Formula  System  Functional  Hirshfeld charge of the gallium atom [e]  net Hirshfeld charge of the hydroxide ligand [e]  Ga Hirshfeld spin population  Hirshfeld spin population on the hydroxo ligand
gaseous Ga(OH)⁺  doublet, cation of: hydroxogallium  ωB97X-D3(BJ)  1.01  -0.01  0.72  0.28